DFT-PBEsol predicts that the band of the O-H stretch of hydrogen-bonded OH bonded to Si (one mode per cell) at the reacting site after the step O-HfCl3* + N2H4 → O-HfCl2(NHNH2)* + HCl (earlier: HfCl4 binds at O-H and loses Cl as HCl) on α-cristobalite SiO2(101) with 4.9 single silanols per nm² (1.6 nm² cell) (remark: not checked against measurements; the product may have lower forms; rough, from few k-points) has an infrared band strength per cell, summed over the two in-plane axes of 1900 km/mol.

DFT-PBEsol predicts that the band of the wag of SiH2 bonded to Ge and Si (one mode per cell) at the reacting site after the step Si2H6(g) → Si2H5* + H* (at two bonded surface atoms (bare Ge and bare Ge)) on otherwise hydrogen-covered silicon (110) face (supercell cross-section 1.3 nm²) (remark: not checked against measurements; the product may have lower forms; rough, from few k-points) has an infrared band strength per cell, summed over the two in-plane axes of 290 km/mol.